At the DFT (r2SCAN) level, Cu2RhSn intermetallic in No. 123 shows a nearest neighbours (Cu–Cu) of 2.70 Å and a nearest neighbours (Rh–Sn) of 2.70 Å.